Simulation summary

Sc$_4$SbTe$_3$ (space group P-3m1, #164), spin-orbit: if heavy / the Boltzmann equation for a metal (r2SCAN, scaled by Ziman's formula, with PBEsol's spin-orbit correction) / electrical resistivity due to phonon scattering at 77 K in the Ziman approximation, using r2SCAN with any correction for spin-orbit interaction: 7.27 uOhm cm
Hf4TiN5 (space group R-3m) / the Boltzmann equation for a metal (r2SCAN, scaled by Ziman's formula, with PBEsol's spin-orbit correction) / electrical resistivity due to phonon scattering at 77 K in the Ziman approximation, using r2SCAN with any correction for spin-orbit interaction: 2.92 uOhm cm
LaPt5 (space group P6/mmm) / the Boltzmann equation for a metal (r2SCAN, scaled by Ziman's formula, with PBEsol's spin-orbit correction) / electrical resistivity due to phonon scattering at 77 K in the Ziman approximation, using r2SCAN with any correction for spin-orbit interaction: 6.77 uOhm cm
ScMg3Au2 (space group Pmc21) / the Boltzmann equation for a metal (r2SCAN, scaled by Ziman's formula, with PBEsol's spin-orbit correction) / electrical resistivity due to phonon scattering at 77 K in the Ziman approximation, using r2SCAN with any correction for spin-orbit interaction: 7.26 uOhm cm
Ac$_3$NaSe$_4$ (space group Pm-3m, #221) / the Boltzmann equation for a metal (r2SCAN, scaled by Ziman's formula, with PBEsol's spin-orbit correction) / electrical resistivity due to phonon scattering at 77 K in the Ziman approximation, using r2SCAN with any correction for spin-orbit interaction: 4.52 uOhm cm
ZrGeSb (space group P4/nmm, #129), spin-orbit: if heavy / the Boltzmann equation for a metal (r2SCAN, scaled by Ziman's formula, with PBEsol's spin-orbit correction) / electrical resistivity due to phonon scattering at 77 K in the Ziman approximation, using r2SCAN with any correction for spin-orbit interaction: 3.69 uOhm cm
Re$_7$B$_3$ (space group P6$_3$mc, #186) / the Boltzmann equation for a metal (r2SCAN, scaled by Ziman's formula, with PBEsol's spin-orbit correction) / electrical resistivity due to phonon scattering at 77 K in the Ziman approximation, using r2SCAN with any correction for spin-orbit interaction: 16.42 uOhm cm
Tl$_2$Pd (space group I4/mcm, #140) / the Boltzmann equation for a metal (r2SCAN, scaled by Ziman's formula, with PBEsol's spin-orbit correction) / electrical resistivity due to phonon scattering at 77 K in the Ziman approximation, using r2SCAN with any correction for spin-orbit interaction: 9.42 uOhm cm
WNb$_3$ (space group Fm-3m, #225) / the Boltzmann equation for a metal (r2SCAN, scaled by Ziman's formula, with PBEsol's spin-orbit correction) / electrical resistivity due to phonon scattering at 77 K in the Ziman approximation, using r2SCAN with any correction for spin-orbit interaction: 1.76 uOhm cm
CuAc$_2$ (space group C2/m, #12) / the Boltzmann equation for a metal (r2SCAN, scaled by Ziman's formula, with PBEsol's spin-orbit correction) / electrical resistivity due to phonon scattering at 77 K in the Ziman approximation, using r2SCAN with any correction for spin-orbit interaction: 31.31 uOhm cm
TaHfB$_4$ (space group P6/mmm, #191) / the Boltzmann equation for a metal (r2SCAN, scaled by Ziman's formula, with PBEsol's spin-orbit correction) / electrical resistivity due to phonon scattering at 77 K in the Ziman approximation, using r2SCAN with any correction for spin-orbit interaction: 0.67 uOhm cm
Y3IrO (space group Cmcm) / the Boltzmann equation for a metal (r2SCAN, scaled by Ziman's formula, with PBEsol's spin-orbit correction) / electrical resistivity due to phonon scattering at 77 K in the Ziman approximation, using r2SCAN with any correction for spin-orbit interaction: 17.09 uOhm cm